Ni3In (space group P63/mmc), Pt substituting for Ni, 1 in 18 | MS1 (remark: doubtful) | net spin moment of the cell: 7.733 μB
FePd9Sn2 (space group P4/mmm), neutral Fe-on-Sn antisite, 24-atom cell | mBEEF | density of states within about 0.4 eV of the Fermi level: 0.639 states/eV per atom | spin polarisation near the Fermi level: -27.51 % | net spin moment of the cell: 14.22 μB | largest spin moment on one atom: 3.594 μB
BaCaPb (space group P4/nmm), (101) surface plane, 13.3 Å thin film | SevenNet-0 (machine-learned potential) | surface energy: 0.51 J/m2
Sc10Ga3Sb3 (space group P-62m), neutral Ga_Sb center, simulation box of 32 atoms | r²SCAN+SOC | density of states within about 0.4 eV of the Fermi level: 0.684 states/eV per atom
CoTeI, neutral V_Co center in a sheet, simulation box of 36 atoms | HISS | net spin moment of the cell: 1 μB
Mg2Cr3GaS8 (space group R-3m), neutral Mg-on-Cr antisite, 28-atom cell | PBEsol (remark: not the ground state) | net spin moment of the cell: 14 μB | largest spin moment on one atom: 2.718 μB
Cd3Zn2SSe4 (space group R3m) | r²SCAN+D4 | hole mass (harmonic mean over directions): 0.345 m_e
Ga3As2Sb (space group P31m), Ge_As center (site 2 of 2), 1 out of 12 | PBEsol+D3(BJ) (remark: doubtful: it includes the strain energy of another functional's geometry) | substitution energy: 0.79 eV
Y2Pt8P (space group Cm) | r2SCAN | lattice constant a: 5.372 Å | lattice constant b: 17.19 Å | lattice constant c: 4.259 Å
Hf4RuZn3 (space group P4/mmm) | PBEsol | elastic constant C33: 171.5 GPa | elastic constant C44: 80.72 GPa | Poisson's ratio (Hill average): 0.318 | longitudinal speed of sound in a polycrystal: 4.260 km/s | transverse speed of sound in a polycrystal: 2.199 km/s | elastic Debye temperature: 284.5 K
CaPt7Sb2P2 (space group I4/mmm), In_Sb center, 1 out of 4 | r²SCAN+SOC | density of states within about 0.4 eV of the Fermi level: 0.343 states/eV per atom
BaAsF (space group Cmcm), (110) surface plane, 8.5 Å thin film | r²SCAN+D3(BJ) | work function: 2.02 eV